Calculated properties

According to MN12-SX, Cd6SSeTe4 [Cm] has a computed max. energy gap near E_F of 1.263 eV and a computed electronic gap between occupied and empty levels of 1.263 eV. At the HSE level, a film with its surfaces parallel to the (0001) planes of Ag2Pt3 (about 12 Å thick, with nickel in place of the outermost platinum) shows a density of states within about 0.2 eV of the Fermi energy of 0.296 states/eV per atom, a spin polarization around the Fermi energy of -13.52 % and a largest local magnetic moment (spin contribution) of 1.081 μ_B. At the r²SCAN level, the (1 0 0) surface of O4RuW [Cmmm] (13.5 Å thick film) shows a workfunction of 5.85 eV. At the r2SCAN+D3(BJ) level, a 2D form of Nb2PdTe6 [C2/m] (2 ML) shows a density of states within about 0.2 eV of the Fermi energy of 0.273 states/eV per atom. At the PET-OMAD-S (machine-learned potential) level, ordered Hg0.25Zn0.75Se [P3m1] shows an elastic constant C44 of 19.60 GPa, a Poisson's ratio (Voigt–Reuss–Hill average) of 0.325, a longitudinal sound speed in the polycrystalline material of 3.757 km/s, an aggregate shear-wave velocity V_S of 1.912 km/s and a Debye temperature Θ_D from the average sound velocity of 221.6 K. According to rev-vdW-DF2, HfZr2S5Te [P1] (remark: doubtful) has an electron effective mass m* of 0.55 m0. At the PET-OMat-S (machine-learned potential) level, Pb5S3Se2SnTe [Cm] shows a maximum phonon frequency at Γ (simulation cell) of 198.6 cm⁻¹ and an alloy formation enthalpy from the Cm parent compounds SnPb5S3Te3 and SnPb5S3Se3 of 1.450 meV atom⁻¹. At the WC level, Te [Pm-3m] shows a density of states within about 0.2 eV of the Fermi energy of 0.595 states/eV per atom and an average Fermi velocity of 15.21 10⁵ m/s. At the r2SCAN+rVV10 level, FFeO3Sr2 [I4mm] shows a computed max. energy gap near E_F of 1.933 eV and a computed electronic gap between occupied and empty levels of 1.933 eV. At the HSE level, Mo4TaTi [Cmmm] (remark: doubtful: it includes the strain energy of another functional's geometry) shows a formation enthalpy of -0.17 eV/atom. At the GGA-PBEsol level, CGe4Si4Sn [P1] (remark: doubtful: the gap is so narrow that the bands may be inverted) shows a directional harmonic mean hole mass ⟨1/m_h*⟩⁻¹ of 0.149 m0. According to r²SCAN, Pd substituting for Nb in A15 Nb3Sn [Pm-3n] (1 in 24) has a substitutional energy of -0.62 eV. According to GGA-PBEsol, the (1 1 0) surface of Cu2ScY [P4/mmm] (4.7 Å thick film) (remark: doubtful) has a density of states within about 0.2 eV of the Fermi energy of 1.145 states/eV per atom. According to LDA, S substituting for Sb in Ba4SbBiO [I4mm] (1 in 5) (remark: doubtful: it includes the strain energy of another functional's geometry) has a substitutional energy of -1.02 eV. According to SOGGA, Ba3NiGe2O8 [P-3m1] has a largest local magnetic moment (spin contribution) of 1.586 μ_B. At the PET-OMat-S (machine-learned potential) level, the (1 0 0) surface of PtRh2Ru [I4/mmm] (7.6 Å thick film) shows a surface energy per unit area of 2.52 J m⁻². According to r²SCAN, a neutral P vacancy (next to 3 Al and 1 In) in InAlPSb [R3m] (32-atom cell) (remark: doubtful: the moment doesn't fit the electron count, so bands are partly filled on this k-mesh) has a total magnetization of the cell of 0.774 μ_B and a largest local magnetic moment (spin contribution) of 0.118 μ_B. At the r²SCAN level, a neutral Ti vacancy in Ti2TaNbC4 [R-3m] (32-atom cell, from the pure elements) shows an E_f of 6.73 eV. According to LDA (VWN), the (111) surface of L12 TiAl3 [Pm-3m] (4.6 Å film) has a density of states within about 0.2 eV of the Fermi energy of 1.019 states/eV per atom. At the HSE level, the (10-10) surface of HfInIr [P-62m] (15.5 Å thick film) shows a density of states within about 0.2 eV of the Fermi energy of 0.227 states/eV per atom. According to WC, the (0 1 0) surface of Be2SSe4Zn3 [Cm] (3.8 Å thick film) (remark: doubtful: it includes the strain energy of another functional's geometry) has a surface energy per unit area of 0.47 J m⁻². At the r2SCAN+D3(BJ)-ATM level, a neutral missing aluminum atom (VAl) in AlCl4Cs [Pnma] (cell size N_atoms = 24) shows a total magnetization of the cell of 1 μ_B and a largest local magnetic moment (spin contribution) of 0.449 μ_B. At the HISS level, a film with its surfaces parallel to the (0001) planes of NbNi3 (about 13 Å thick, with tantalum in place of the outermost niobium) shows a computed band gap of 0.00 eV. At the vdW-DF2 level, magnesium at the tungsten position (MgW) in Ba2O5W [Pnma] (sublattice concentration 1/4) shows a total magnetization of the cell of 4.007 μ_B and a largest local magnetic moment (spin contribution) of 0.707 μ_B.